At the PBE0-D3(BJ)//ωB97X-D3(BJ) level, the gas-phase abstraction Ti(CH3)Cl3 + NH2 → Ti(CH2)Cl3 + NH3 (remark: the same calculation in ωB97M-V missed its lab check on transition metals' reaction enthalpies) shows a molar reaction enthalpy Δ_rH at T = 298 K of -31.8 kJ mol⁻¹.
At the PW6B95-D3(BJ)//ωB97X-D3(BJ) level, the gas-phase insertion pathway from WOCl₄ + GeH₂ to WO(GeH₂Cl)Cl₃ (remark: the same calculation in ωB97M-V missed its lab check on transition metals' reaction enthalpies) shows a molar reaction enthalpy Δ_rH at T = 298 K of -175.2 kJ mol⁻¹.
According to ωB97M-V//ωB97X-D3(BJ), the gas-phase protolysis Mo((CH3)3CN)2Cl2 + CH3OH → Mo((CH3)3CN)2(CH3O)Cl + HCl (remark: this method missed its lab check on transition metals' reaction enthalpies) has a molar reaction enthalpy Δ_rH at T = 298 K of 31.7 kJ mol⁻¹, a reaction free energy ΔG at 100 °C and 1 bar of 37.1 kJ mol⁻¹, a reaction free energy ΔG at 200 °C and 1 bar of 39.0 kJ mol⁻¹, a reaction free energy ΔG at 300 °C and 1 bar of 40.9 kJ mol⁻¹ and a reaction free energy ΔG at 400 °C and 1 bar of 42.7 kJ mol⁻¹.
According to r2SCAN-D4//ωB97X-D3(BJ), the gas-phase ligand exchange AlH(CH3)Cl + SiH4 → AlH2Cl + SiH3CH3 (remark: not checked against measurements) has a molar reaction enthalpy Δ_rH at T = 298 K of 10.5 kJ mol⁻¹.
According to r2SCAN-D4//ωB97X-D3(BJ), the exchange reaction Sc(C₂H₅)Br₂(g) + Zn(C₂H₅)₂(g) → Sc(C₂H₅)₂Br(g) + Zn(C₂H₅)Br(g) (remark: not checked against measurements) has a molar reaction enthalpy Δ_rH at T = 298 K of 48.5 kJ mol⁻¹.
At the r2SCAN-D4//ωB97X-D3(BJ) level, the gas-phase proton-transfer reaction Si(NH₂)₃(OCH₃) + NH₃ → Si(NH₂)₄ + CH₃OH shows a molar reaction enthalpy Δ_rH at T = 298 K of 49.3 kJ mol⁻¹.
At the CCSD(T)//ωB97X-D3(BJ) level, the exchange reaction AlH(CH₃)₂(g) + SnCl₄(g) → AlH(CH₃)Cl(g) + Sn(CH₃)Cl₃(g) (remark: not checked against measurements) shows a molar reaction enthalpy Δ_rH at T = 298 K of -104.5 kJ mol⁻¹.
At the ωB97M-V//ωB97X-D3(BJ) level, the exchange reaction SiF₄(g) + SiH(CH₃)₃(g) → SiHF₃(g) + SiF(CH₃)₃(g) (remark: not checked against measurements) shows a molar reaction enthalpy Δ_rH at T = 298 K of -12.7 kJ mol⁻¹, a reaction free energy ΔG at 100 °C and 1 bar of -18.4 kJ mol⁻¹, a reaction free energy ΔG at 200 °C and 1 bar of -19.8 kJ mol⁻¹, a reaction free energy ΔG at 300 °C and 1 bar of -21.3 kJ mol⁻¹ and a reaction free energy ΔG at 400 °C and 1 bar of -22.8 kJ mol⁻¹.
According to PBE0-D3(BJ)//ωB97X-D3(BJ), the gas-phase proton-transfer reaction MoCl₃F₃ + HCl → MoCl₄F₂ + HF (remark: the same calculation in ωB97M-V missed its lab check on transition metals' reaction enthalpies) has a molar reaction enthalpy Δ_rH at T = 298 K of 12.5 kJ mol⁻¹.
At the PBE0-D3(BJ)//ωB97X-D3(BJ) level, the gas-phase protolysis Pt(CH3)2(cod) + CH3CH(CH3)OH → Pt(CH3CH(CH3)O)(CH3)(cod) + CH4 (cod: 1,5-cyclooctadiene) (remark: the same calculation in ωB97M-V missed its lab check on transition metals' reaction enthalpies) shows a molar reaction enthalpy Δ_rH at T = 298 K of -27.0 kJ mol⁻¹.
According to PBE0-D3(BJ)//ωB97X-D3(BJ), the gas-phase abstraction Sb(N(CH3)2)3 + CH3 → Sb(CH3NCH2)(N(CH3)2)2 + CH4 has a molar reaction enthalpy Δ_rH at T = 298 K of -64.0 kJ mol⁻¹.
At the PBE0-D3(BJ)//ωB97X-D3(BJ) level, the gas-phase protolysis Al(CH₃CH(CH₃)O)(CH₃)₂ + CH₃SH → Al(CH₃S)(CH₃)₂ + CH₃CH(CH₃)OH shows a molar reaction enthalpy Δ_rH at T = 298 K of 25.4 kJ mol⁻¹.
According to r2SCAN-D4//ωB97X-D3(BJ), the gas-phase proton-transfer reaction PtF₆ + CH₃CH₂OH → Pt(CH₃CH₂O)F₅ + HF (remark: the same calculation in ωB97M-V missed its lab check on transition metals' reaction enthalpies; strong spin-orbit coupling is left out) has a molar reaction enthalpy Δ_rH at T = 298 K of -132.0 kJ mol⁻¹.
At the ωB97M-V//ωB97X-D3(BJ) level, the oxidative addition reaction IrCl₃ + Si₂H₆ → Ir(SiH₃)₂Cl₃ in the gas phase (remark: this method missed its lab check on transition metals' reaction enthalpies; a species has a lower, rearranged form; strong spin-orbit coupling is left out) shows a molar reaction enthalpy Δ_rH at T = 298 K of -175.3 kJ mol⁻¹, a reaction free energy ΔG at 100 °C and 1 bar of -106.9 kJ mol⁻¹, a reaction free energy ΔG at 200 °C and 1 bar of -88.4 kJ mol⁻¹, a reaction free energy ΔG at 300 °C and 1 bar of -70.0 kJ mol⁻¹ and a reaction free energy ΔG at 400 °C and 1 bar of -51.8 kJ mol⁻¹.